Calculated properties

PET-OMat-S (machine-learned potential) predicts that rocksalt tin monophosphide has a bulk modulus of 66 GPa. PET-OMAD-S (machine-learned potential) gives CsCl-type ScCu a bulk modulus of 90 GPa.